Simulation summary

According to GGA-PBEsol, Cd3 Hg2 Mg1 Se2 Te4 (P1) (remark: doubtful: it relaxed to a cell whose proportions differ from the given one's by over 8%) has a B0 of 43 GPa. According to DFT-LDA, Al3 In3 N1 P5 (P3m1) has a calculated bandgap of 0.00 eV. At the vdW-DF-cx level, RhSn2 (I4/mcm) (+2% biaxial strain in the (001) plane) shows a DOS within ~0.2 eV of EF of 0.407 states/eV per atom and a mean biaxial stress (tension positive) of 4.423 GPa. At the r2SCAN meta-GGA level, ferroelectric LiNbO3 (R3c) (-0.5% biaxial strain in the (0001) plane) shows an out-of-plane strain normal to (0001) of 0.287 %. According to HSE06 hybrid DFT, Ag1 Ga1 Pt2 (I4/mmm) has a calculated bandgap of 0.00 eV. At the r2SCAN meta-GGA level, Nb2GaAl3 (R-3m) (at 9 GPa) shows a calculated bandgap of 0.00 eV. According to PET-OMat-S (machine-learned potential), La2 Pt1 Se1 (R-3m) has a volume per atom of 28.8 Å3/atom. According to HSE06 hybrid DFT, Zr2WC2 (R3m) has an E_form of -0.64 eV/atom. According to SevenNet-l3i5 (machine-learned potential), Ba1 Ca1 Cd1 O3 (Cmcm) (remark: without LO-TO splitting) has a top zone-centre optical mode of 550 cm⁻¹. According to SCAN, C1 Ge1 Si8 Sn2 (Cm) (remark: doubtful: it includes the strain energy of another functional's geometry) has an E_mix (ref. SnSi4C and SnSi4Ge, both P3m1) of 17.04 meV per atom. According to r2SCAN meta-GGA, Co2 Yb1 (Fd-3m) (+3% (001) biaxial strain, out-of-plane dimension fixed) has a DOS within ~0.2 eV of EF of 1.586 states/eV per atom, a spin polarization near the Fermi level of -82.08 %, a maximum site-projected spin moment of 1.782 Bohr magnetons, an E(ε) − E(0) of 15.80 meV per atom and a mean biaxial stress (tension positive) of 5.244 GPa. According to GGA-PBEsol, O1 S1 Sc1 (Cmce) has a calculated direct band gap of 0.961 eV.